Calculated properties

* Ge5 Si1 Ti10 [I422]: r²SCAN bulk modulus 143 GPa